PBEsol run on N diffusion along the Σ5 (001) twist grain boundary in bcc Mo (remark: the same calculation in r2SCAN missed its lab check) finished: segregation energy from its most stable site in bulk Mo (negative if bound) = -2.60 eV